Simulation summary

* zinc-blende Si$_{0.5}$Ge$_{0.5}$ [F-43m, #216], (001) plane strained biaxially by -1.5%: GFN1-xTB (tight binding) (remark: doubtful: the gap is so narrow that the bands may be inverted) hole eff. mass (directional harmonic avg.) 0.214 m₀
* ordered NaBr$_{0.25}$Cl$_{0.75}$ [Pm-3m, #221]: PET-OMAD-S (machine-learned potential) B$_{0}$ 24 GPa